First-principles data

Task: estimate the r2SCAN result for Pd<sub>5</sub>InS [No. 123].
Answer: phonon energy below which half of the resistivity at 77 K lies 12 meV

Task: estimate the r2SCAN result for CsCl-type TiTc.
Answer: phonon energy below which half of the resistivity at 77 K lies 21 meV

Task: estimate the PBEsol + spin-orbit coupling result for Sr<sub>3</sub>Ir<sub>4</sub>Sn<sub>4</sub> [No. 217].
Answer: phonon energy below which half of the resistivity at 77 K lies 10 meV

Q: What does r2SCAN give for 211 MAX phase vanadium aluminium carbide?
A: The phonon energy below which half of the resistivity at 77 K lies is 28 meV.

Q: What does PBEsol + spin-orbit coupling give for Th2Tl [I4/mcm]?
A: The phonon energy below which half of the resistivity at 77 K lies is 7.6 meV.

Task: estimate the r2SCAN result for eta-Ti<sub>3</sub>NiAl<sub>2</sub>O.
Answer: phonon energy below which half of the resistivity at 77 K lies 23 meV

Task: estimate the r2SCAN result for TcSi [P213].
Answer: phonon energy below which half of the resistivity at 77 K lies 17 meV

Task: estimate the r2SCAN result for HfTi<sub>2</sub>N<sub>3</sub> [No. 71].
Answer: phonon energy below which half of the resistivity at 77 K lies 18 meV

Task: estimate the PBEsol + spin-orbit coupling result for Ir<sub>2</sub>NbAl [No. 123].
Answer: phonon energy below which half of the resistivity at 77 K lies 14 meV

Q: What does PBEsol + spin-orbit coupling give for Pt<sub>5</sub>InAs [No. 123]?
A: The phonon energy below which half of the resistivity at 77 K lies is 9.6 meV.

Q: What does r2SCAN give for tetragonal Rh₂ErSi₂ [I4/mmm, tetragonal]?
A: The phonon energy below which half of the resistivity at 77 K lies is 12 meV.

Q: What does r2SCAN give for Ca<sub>2</sub>Pt<sub>2</sub>Cd [No. 71]?
A: The phonon energy below which half of the resistivity at 77 K lies is 9.1 meV.